Simulation summary

## Zr2SnMo3Se12 (P312)
r2SCAN+rVV10 results
remark: doubtful: it includes the strain energy of another functional's geometry
energy of mixing from ZrSn2Se6 and ZrMo2Se6 in the P-31c structure: 23.12 meV/atom

## Zr2Sn3MoSe12 (P312)
rev-vdW-DF2 results
remark: doubtful: the cell and its end members may not have kept one structure
energy of mixing from ZrSn2Se6 and ZrMo2Se6 in the P-31c structure: 9.340 meV/atom